Simulation summary

Calculations on a neutral platinum monovacancy (V_Pt) (site 2 of 3) in InPt4La2Si3 (P-4m2) (30-atom cell, from the pure elements) with r²SCAN yield a ΔEf of 1.82 eV. Calculations on a neutral lanthanum monovacancy (V_La) in YLaS2 (R-3m) (28-atom cell, from the pure elements) with r²SCAN yield a ΔEf of 1.76 eV. With PET-OMAD-S (machine-learned potential), we obtain for a neutral W vacancy in TaWS4 (P-6m2) (24-atom cell, from the pure elements) (remark: doubtful: it includes the strain energy of another functional's geometry) a ΔEf of 6.22 eV. With GGA-PBEsol, we obtain for a neutral gallium antisite on the zinc site (Ga_Zn) (site 2 of 2) in GaZn3O4 (I-42m) (32-atom cell, from the pure elements) a ΔEf of 1.00 eV. Calculations on a neutral hafnium monovacancy (V_Hf) (site 7 of 7) in TaHf7C6N2 (Cm) (48-atom cell, from the pure elements) with r²SCAN yield a ΔEf of 7.11 eV. With r2SCAN+D3(BJ), we obtain for a neutral boron monovacancy (V_B) (site 1 of 3) in Sr2H3B5O11 (C2) (42-atom cell, from the pure elements) (remark: doubtful: it includes the strain energy of another functional's geometry) a ΔEf of 10.99 eV. With r²SCAN, we obtain for a neutral arsenic antisite on the gold site (As_Au) in AuSrAs (P-6m2) (24-atom cell, from the pure elements) a ΔEf of 1.03 eV. Calculations on a neutral zirconium monovacancy (V_Zr) (14-fold site) in GaZr3O (Cmcm) (30-atom cell, from the pure elements) with GGA-PBEsol yield a ΔEf of 2.61 eV. With SevenNet-0 (machine-learned potential), we obtain for neutral interstitial oxygen (O_i) in Cd4Mg2S3Se3 (P3m1) (36-atom cell, from the pure elements) a ΔEf of -0.38 eV. Calculations on a neutral hafnium monovacancy (V_Hf) in TiHf2Ge2 (P4/mbm) (30-atom cell, from the pure elements) with optB88-vdW yield a ΔEf of 2.68 eV. Calculations on a neutral oxygen monovacancy (v_O) (5-fold site) in VCa6O8 (I4/mmm) (30-atom cell, from the pure elements) with OFR2 (remark: doubtful: it includes the strain energy of another functional's geometry) yield a ΔEf of 5.49 eV. With HSE, we obtain for a neutral arsenic antisite on the niobium site (As_Nb) (site 3 of 3) in Nb4Ta2As3P3 (C2) (36-atom cell, from the pure elements) (remark: doubtful: it includes the strain energy of another functional's geometry) a ΔEf of 5.11 eV. Calculations on a neutral oxygen monovacancy (V_O) (site 2 of 4) in Nb2HfSr3O9 (P4/mmm) (30-atom cell, from the pure elements) with AM05 (remark: doubtful: it includes the strain energy of another functional's geometry) yield a ΔEf of 6.62 eV. With r²SCAN, we obtain for neutral interstitial manganese (Mn_i) in Au7Mn (I4/mmm) (32-atom cell, Au-rich) (remark: doubtful: it includes the strain energy of another functional's geometry) a ΔEf of 3.11 eV. Calculations on a neutral Hf vacancy (next to 2 S and 4 Se) in Hf3ZrS2Se6 (P1) (36-atom cell, from the pure elements) with DFT-LDA (remark: doubtful: it includes the strain energy of another functional's geometry) yield a ΔEf of 7.13 eV. With r2SCAN+SOC, we obtain for a neutral carbon monovacancy (V_C) (site 3 of 3) in ordered Hf0.25Ti0.75MoC2 (P2/m) (32-atom cell, from the pure elements) (remark: doubtful: it includes the strain energy of another functional's geometry) a ΔEf of -0.11 eV. Calculations on a neutral sulfur monovacancy (V_S) (site 2 of 4) in Mo2WZrS8 (P-6m2) (36-atom cell, from the pure elements) with rVV10 yield a ΔEf of 3.57 eV. Calculations on a neutral silicon monovacancy (V_Si) in AgAu5Si (P4/mmm) (28-atom cell, from the pure elements) with r²SCAN (remark: doubtful) yield a ΔEf of 0.45 eV. With HSE, we obtain for a neutral sodium monovacancy (V_Na) in MnNaO4 (P2_1/c) (24-atom cell, from the pure elements) a ΔEf of 5.78 eV. With HSE, we obtain for a neutral Sc vacancy in Sc2CoGa (P4/mmm) (32-atom cell, from the pure elements) (remark: doubtful: it includes the strain energy of another functional's geometry) a ΔEf of 2.95 eV. Calculations on a neutral gallium antisite on the zinc site (Ga_Zn) (site 2 of 2) in GaZn2Ir4Mg (P4/mmm) (32-atom cell, from the pure elements) with r²SCAN yield a ΔEf of -0.99 eV. Calculations on a neutral sulfur monovacancy (V_S) (next to 3 Cd and 1 Zn) in ordered Cd0.75Zn0.25S0.75Se0.25 (Amm2) (32-atom cell, from the pure elements) with r2SCAN+SOC (remark: doubtful: it includes the strain energy of another functional's geometry) yield a ΔEf of 2.55 eV. With optB88-vdW, we obtain for a neutral Sc-on-Ag antisite in Sc2Pd2Ag (P4/mbm) (30-atom cell, from the pure elements) (remark: doubtful: it includes the strain energy of another functional's geometry) a ΔEf of -0.40 eV. With HSE, we obtain for a neutral Rh vacancy (site 2 of 2) in HfNbRh6 (P4/mmm) (32-atom cell, from the pure elements) (remark: doubtful: it includes the strain energy of another functional's geometry) a ΔEf of 3.26 eV.